DFT results

BiSb<sub>3</sub>Se<sub>3</sub>Te<sub>3</sub> (space group Cm), Cl<sub>Se</sub> defect (next to 6 Sb), 1 in 9 by revPBE+D3(BJ) (remark: doubtful) => net spin magnetic moment per cell 0.001 Bohr magnetons, max. atomic spin moment m<sub>s</sub> 0.001 Bohr magnetons
K<sub>3</sub>P (potassium phosphide) (space group P6<sub>3</sub>/mmc), V<sub>P</sub>[0] defect, 24-atom cell by DFT-PBEsol (remark: doubtful) => net spin magnetic moment per cell 0.222 Bohr magnetons, max. atomic spin moment m<sub>s</sub> 0.005 Bohr magnetons
ordered Ge<sub>0.5</sub>Si<sub>0.5</sub>O<sub>2</sub> (space group P2<sub>1</sub>), V<sub>Si</sub>[0] defect, 24-atom cell by DFT-PBEsol => net spin magnetic moment per cell 4 Bohr magnetons, max. atomic spin moment m<sub>s</sub> 0.798 Bohr magnetons
zinc-blende GaP (space group F-43m), neutral Ga-on-P antisite, 32-atom cell by DFT-PBEsol (remark: doubtful: the moment doesn't fit the electron count, so bands are partly filled on this k-mesh) => net spin magnetic moment per cell 0.889 Bohr magnetons, max. atomic spin moment m<sub>s</sub> 0.087 Bohr magnetons